First-principles data

According to r²SCAN+rVV10, an orthorhombic (Pca2_1) Hf0.5Zr0.5O2(001) ferroelectric capacitor with Mo(110) electrodes at zero bias (8 cation planes thick, ordered alloy, bcc Mo strained to fit the film, single domain, polarization counted from cubic fluorite, with Si in place of all the outermost cations at its top interface, polarized toward the top interface) (remark: not checked against measurements; an interface reacted) has a zero-field OOP polarization of the mid-film geometry (ref. cubic fluorite) of 49.0 μC/cm2, an electric flux density D at mid-thickness of the film of 47.2 μC/cm2 and a mid-film strain along the film normal, referenced to bulk with identical in-plane lattice constants of 0.1 %.

According to r²SCAN+rVV10, an orthorhombic (Pca2_1) Hf0.5Zr0.5O2(001) ferroelectric capacitor with W(110) electrodes at zero bias (8 cation planes thick, ordered alloy, bcc W strained to fit the film, abrupt single-domain model, polarization counted from cubic fluorite, with W in place of all the outermost cations and 1 O added for each outermost cation at its top interface, polarized toward the top interface) (remark: not checked against measurements) has a zero-field OOP polarization of the mid-film geometry (ref. cubic fluorite) of 54.5 μC/cm2, an electric flux density D at mid-thickness of the film of 54.0 μC/cm2, a mid-film strain along the film normal, referenced to bulk with identical in-plane lattice constants of -0.1 % and an average out-of-plane polar off-centering of cations relative to anions in the bulk of 0.29 Å.